DFT results

GeSi₂Sn (Fmm2, orthorhombic) by PW91 -> mixing energy relative to SnSi₃ and SnGe₃ in the Fmm2 structure 12.38 meV/atom